Q: What does DFT (PBE) give for a neutral N self-interstitial in gallium nitride (GaN) (under +3.6% of biaxial strain in the (0001) plane, 36-atom cell, N-rich)?
A: The defect formation energy is 3.7 eV.

Task: estimate the rSCAN result for a neutral P vacancy in Al2AsP in P-4m2 (32-atom cell, from the pure elements) (remark: doubtful: it includes the strain energy of another functional's geometry).
Answer: defect formation energy 5.0 eV

Q: What does PET-MAD-S 1.6+D3(BJ) (machine-learned potential) give for a neutral Rb self-interstitial in cubic rubidium auride (RbAu) in Pm-3m (32-atom cell, Rb-rich)?
A: The defect formation energy is 0.8 eV.

Task: estimate the DFT (PBEsol) result for a neutral Ti vacancy defect in titanium nitride (TiN) (32-atom cell, N-rich).
Answer: defect formation energy 0.0 eV

Q: What does r2SCAN meta-GGA give for a neutral Si vacancy (site 5 of 5) in CSi7 in Amm2 (32-atom cell, C-rich)?
A: The defect formation energy is 2.1 eV.

Q: What does r2SCAN meta-GGA give for a neutral Si vacancy defect (next to 4 Ni, 2 Pt and 2 Si) in orthorhombic PtNiSi2 in Pmc2_1 (32-atom cell, from the pure elements)?
A: The defect formation energy is 1.2 eV.

Q: What does r2SCAN+D3(BJ) give for a neutral Ge interstitial in chalcopyrite ZnGeAs2 in I-42d (32-atom cell, from the pure elements) (remark: doubtful: it includes the strain energy of another functional's geometry)?
A: The defect formation energy is 3.0 eV.

Q: What does MACE-MPA-0 (machine-learned potential) give for a neutral C vacancy defect in trigonal Hf2NbCN2 in P3m1 (24-atom cell, from the pure elements)?
A: The defect formation energy is 1.5 eV.

Q: What does PET-OMat-S (machine-learned potential) give for a neutral Sc vacancy defect (site 2 of 2) in tetragonal ordered Sc0.75In0.25N in P4/mmm (32-atom cell, from the pure elements)?
A: The defect formation energy is 9.0 eV.

Q: What does r2SCAN+D3(BJ) give for a neutral Mo vacancy defect (site 3 of 3) in orthorhombic NbMo3Se8 in Pmm2 (24-atom cell, from the pure elements)?
A: The defect formation energy is 5.6 eV.

Task: estimate the PET-OMat-S (machine-learned potential) result for a neutral Cl vacancy defect (site 1 of 3) in orthorhombic Cs6Cl5Br in Cmmm (24-atom cell, from the pure elements).
Answer: defect formation energy 4.5 eV

Q: What does DFT (PBEsol) give for a neutral Rh self-interstitial in cubic Rh2Bi in Fm-3m (24-atom cell, Rh-rich)?
A: The defect formation energy is -0.1 eV.

Q: What does r2SCAN+rVV10 give for neutral S on the Se site in trigonal HfSn2S5Se in P3m1 (36-atom cell, from the pure elements)?
A: The defect formation energy is -0.3 eV.

Q: What does PET-OMat-S (machine-learned potential) give for a neutral O vacancy defect in low cristobalite (silica) (24-atom cell, Si-rich)?
A: The defect formation energy is 0.9 eV.

Q: What does DFT-LDA give for a neutral As vacancy defect in gallium arsenide (GaAs) (54-atom cell, As-rich) (remark: doubtful: it includes the strain energy of another functional's geometry)?
A: The defect formation energy is 3.3 eV.

Task: estimate the DFT (PBE) result for a neutral Cu self-interstitial in copper (Cu) (27-atom cell, from the pure elements).
Answer: defect formation energy 4.5 eV

Q: What does r2SCAN+rVV10 give for a neutral W vacancy defect (next to 3 S and 3 Te) in trigonal ordered WS0.5Se0.5Te in P3m1 (24-atom cell, from the pure elements)?
A: The defect formation energy is 3.3 eV.

Task: estimate the PET-OMat-S (machine-learned potential) result for a neutral Co vacancy (next to 8 Co and 4 Ti) in TiTaCo6 in P4/mmm (32-atom cell, from the pure elements).
Answer: defect formation energy 2.0 eV

Q: What does MACE-MPA-0 (machine-learned potential) give for a neutral O vacancy defect (5-fold site) in monoclinic Li2CdSiO4 in C2/m (under -2.4% of biaxial strain in the (001) plane (on the ordered crystal's own axes), 24-atom cell, from the pure elements)?
A: The defect formation energy is 5.6 eV.

Task: estimate the PBE+D3(BJ) result for a neutral F vacancy defect (site 4 of 4) in orthorhombic aluminum fluoride (AlF3) in Cmcm (24-atom cell, F-rich) (remark: doubtful: it includes the strain energy of another functional's geometry).
Answer: defect formation energy 6.8 eV

Q: What does PET-OMat-S (machine-learned potential) give for a neutral vanadium self-interstitial in cubic VNiSi in F-43m (24-atom cell, from the pure elements)?
A: The defect formation energy is 0.9 eV.

Q: What does DFT (PBEsol) give for neutral Ge on the Si site in monoclinic ordered Sn0.25Ge0.25Si0.5O2 in C2/m (36-atom cell, from the pure elements)?
A: The defect formation energy is 2.9 eV.

Q: What does LAK give for a neutral Sc-on-Bi antisite in ScBiO2S in P-6m2 (30-atom cell, from the pure elements) (remark: doubtful: it includes the strain energy of another functional's geometry)?
A: The defect formation energy is -6.1 eV.

Q: What does DFT-LDA give for neutral P on the Al site in trigonal ordered In0.5Al0.5As0.5P0.5 in P3m1 (36-atom cell, from the pure elements) (remark: doubtful: it includes the strain energy of another functional's geometry)?
A: The defect formation energy is 2.6 eV.